{"formula": "aqueous conversion of [Zn(C3H3NS)(H2O)5]²⁺ (octahedral, singlet, ligand bound by 1 ring N) to [Zn(C3H3NS)(H2O)4]²⁺ (trigonal bipyramidal, singlet, ligand bound by 1 ring N)", "case": "balanced by liquid water; ligand, in any protonation state: thiazole", "xc": "LC-ωPBE-D3(BJ)/SMD//B3LYP-D4 with no outer waters", "remark": "not checked against measurements", "change in standard Gibbs free energy at 25 °C [kJ mol⁻¹]": 5.1}
{"formula": "clean ruthenium (0001) surface", "case": "reaction HfCp(NMe2)3 → C11H22HfN3* + H* (by C-H scission; HfCp(NMe2)3 = (cyclopentadienyl)tris(dimethylamido)hafnium) at a full inhibitor layer of butanoic acid (bound by nPrCOOH → C4H7O2* + ½ H2; 6.3 per nm²), 1.57 nm² supercell, gas pressure 10 Pa", "xc": "transition-state theory on optB88-vdW//r²SCAN+rVV10", "remark": "not checked against measurements; a surface atom is drawn up, over an unknown barrier; from a constrained structure, not a true saddle; with estimated vibrations", "log10(k/s⁻¹) from the adsorbed state at 250 °C": -67.0}
{"formula": "Co(0001) surface with adsorbed Co(acac)2", "case": "acac: acetylacetonate", "xc": "r²SCAN+rVV10//rev-vdW-DF2", "remark": "the same calculation in rev-vdW-DF2 missed its lab check on binding energies; its magnetic state may differ from rev-vdW-DF2's; may be bound too weakly, as this method favours another spin", "Gibbs free energy change on adsorption (harmonic) at 200 °C and 10 Pa [eV]": -1.03, "Gibbs free energy change on adsorption (harmonic) at 300 °C and 10 Pa [eV]": -0.68, "Gibbs free energy change on adsorption (harmonic) at 400 °C and 10 Pa [eV]": -0.33}
{"formula": "a-SiOCN (11 at.% H, Si40O40N18C10H14 supercell)", "case": "reaction Si-O + NH3 → Si-NH2 + H-O of one molecule with one Si-O bond, after reaction at a typical Si–O bond with length 1.62 Å and Si–O–Si angle 120°, attacked Si initially having 3 O and 1 N neighbors, leaving O having 2 Si", "xc": "r²SCAN+rVV10", "remark": "the glass is a bond-switching model; the attacked bond doesn't fully break", "Si–O distance (attacked atom to leaving atom) [Å]": 1.83, "r(Si_attacked–N_molecule) [Å]": 1.73, "N(molecule)–H(transferred) distance [Å]": 3.35, "O(leaving)–H(transferred) distance [Å]": 0.99}
{"formula": "bare monoclinic HfO2(-111)", "case": "ordered monolayer of the thiol C18H38S (R-SH → RS* + H*, R = octadecyl, H* on a surface anion), 2.29 molecules per nm², 1 per cell", "xc": "rev-vdW-DF2", "tail gauche bond count [per cell]": 0, "mean number of adsorbate–substrate bonds [per molecule]": 2, "mean molecule–substrate sulfur–hafnium bond distance [Å]": 2.73}
{"formula": "splitting of CHNH2* into NH2* + CH* on the mixed nitrogen/titanium-terminated TiN(100) surface", "xc": "optB88-vdW//rev-vdW-DF2", "remark": "the same calculation in rev-vdW-DF2 missed its lab check", "activation energy from the adsorbed reactant [eV]": 0.90}
{"formula": "gas-phase reaction SnMe4 + H2S → SnMe3(SH) + CH4", "xc": "transition-state theory on ωB97M(2)//PBE0-D3(BJ)", "remark": "not checked against measurements; the barrier from the reactants' complex may be much higher", "lg(k′/s⁻¹) at 200 °C and 100 Pa coreactant partial pressure, pseudo-first-order": -14.3, "lg(k′/s⁻¹) at 300 °C and 100 Pa coreactant partial pressure, pseudo-first-order": -11.1, "lg(k′/s⁻¹) at 400 °C and 100 Pa coreactant partial pressure, pseudo-first-order": -8.9}
{"formula": "cubic diindium trioxide", "case": "Mn_In, charge 0, spin 2, on the In site with 6 O at a mean 2.19 Å, about C2 symmetry, nucleus: In with 6 O at 2.10 to 2.23 Å, 3.87 Å from the atom with the most spin, mean of 2 alike", "xc": "r²SCAN on HSE06 geometries", "remark": "the sign means little, as η is near 1", "indium-115 quadrupole coupling constant eQV_zz/h [MHz]": 128}
{"formula": "TiTaN2", "sg": "#141", "case": "Ni_Ta, alloy with an ordered atomic arrangement", "xc": "DFT (r2SCAN)", "Ni Bader charge [e]": 0.48, "Ni site moment, m(Ni) [μ_B]": 0.0, "defect relaxation volume [Å^3]": 1.0, "nearest Ni–N separation [Å]": 1.92, "nearest Ni–Ti separation [Å]": 2.49}
{"formula": "adlayer of NiCp on Ni/Si-terminated NiSi(010) (axes b < a < c)", "case": "supercell area of 1.16 nm²", "xc": "r²SCAN+rVV10//rev-vdW-DF2", "remark": "not checked against measurements; the surface itself rearranges", "E_form per adsorbate (mean, 3.5 nm⁻², reference states Ni(s), CH4(g), H2(g)) [eV]": 5.09}
{"formula": "SiHMe3 adsorbed on Si(100)-(2×1), with one NH2 and one H on each dimer, and every NH2 on the same side of the row", "case": "molecular adsorption, coverage 0.85 nm⁻²", "xc": "ωB97M-V//r²SCAN+rVV10", "remark": "not checked against measurements", "adsorption energy, negative when adsorption is favourable [eV]": -0.45}
{"formula": "splitting of surface-bound NHN into surface-bound NH and one nitrogen adatom on the hafnium/nitrogen-terminated (100) face of HfN", "xc": "r²SCAN+rVV10//rev-vdW-DF2", "remark": "the same calculation in rev-vdW-DF2 missed its lab check; the program warned about an electronic state; only an estimate, as no saddle converged", "activation energy from the adsorbed reactant [eV]": 1.09}
{"formula": "B3 aluminium arsenide", "case": "Ge_As, q = -1, no scattering by free electrons or holes", "xc": "HSE06 (partly with r²SCAN force constants) + T-matrix and Boltzmann transport", "remark": "the same calculation in r2SCAN missed its lab check on dopants that give free carriers; the defect's scattering is probably a little low; the change in the bonds probably reaches beyond the atoms calculated", "κ_lat(300 K) at a defect concentration of 1×10¹⁷ cm⁻³ [W/m·K]": 100, "lattice component of the thermal conductivity at 300 K with 1 × 10¹⁸ defects per cm³ [W/m·K]": 99.8, "lattice thermal conductivity at 300 K for a defect concentration of 1 × 10¹⁹ cm⁻³ [W/m·K]": 97.6, "lattice thermal conductivity κL (300 K, 1e20 defects/cm³) [W/m·K]": 82.6, "300 K lattice thermal conductivity at a defect density of 1E21 cm-3 [W/m·K]": 47.7}
{"formula": "interstitial Mg in amorphous SiO2", "case": "+2 charge state, Fermi level at the middle of the gap, averaged over supercells using the most stable site in each", "xc": "r²SCAN+rVV10 on r²SCAN geometries", "remark": "not checked against measurements; a learned potential made the glass", "dissolution energy relative to bulk Mg [eV]": -0.24, "E_sol (ref. free Mg atom) [eV]": -2.05}
{"formula": "shorted metal-ferroelectric-metal structure of Pca2_1 HfO2(001) with W-terminated WN(0001) as top and bottom electrodes", "case": "ferroelectric thickness 8 cation layers, mismatch strain applied to NiAs-type WN, abrupt junctions, one domain, P referred to centrosymmetric cubic fluorite, layer 1 next to the electrode that P points away from", "xc": "r²SCAN+rVV10", "remark": "not checked against measurements; the electrode is strained by up to 6.7%", "out-of-plane polar offset Δz(cation–anion) at cation plane 2 [Å]": 0.29, "out-of-plane polar offset Δz(cation–anion) at cation plane 3 [Å]": 0.30, "out-of-plane polar offset Δz(cation–anion) at cation plane 4 [Å]": 0.30, "out-of-plane polar offset Δz(cation–anion) at cation plane 5 [Å]": 0.31, "out-of-plane polar offset Δz(cation–anion) at cation plane 6 [Å]": 0.31, "out-of-plane polar offset Δz(cation–anion) at cation plane 7 [Å]": 0.31}
{"formula": "SiHCl3 precursor or reactant on a fluorinated α-Al2O3(0001) surface with 15.3 bridging fluorine atoms per nm²", "case": "molecular adsorption, coverage 0.73 nm⁻²", "xc": "r²SCAN+rVV10", "surface preparation energy (distortion to the adsorption geometry) [eV]": 0.00, "ΔE_def of the adsorbate [eV]": 0.00, "interaction term of the adsorption energy, with adsorbate and surface in their deformed geometries [eV]": -0.32, "nonlocal vdW term of the adsorption energy [eV]": -0.25, "change in zero-point energy upon adsorption [eV]": 0.01, "maximum harmonic frequency of the adsorbate [cm⁻¹]": 2301}